{"compound": "VSeCl", "space_group": "C2/m", "method": "r2SCAN+D3(BJ)", "remark": "doubtful: it relaxed to a cell whose proportions differ from the given one's by over 8%", "lowest optical-branch frequency at the BZ center (negative for an imaginary mode) [cm-1]": 104.5}
{"compound": "Bi₂SiO₅", "space_group": "Cmc2₁", "method": "DFT-PBEsol", "lowest optical-branch frequency at the BZ center (negative for an imaginary mode) [cm-1]": 59.81, "average high-frequency dielectric constant": 5.013, "directionally averaged long-wavelength refractive index": 2.239}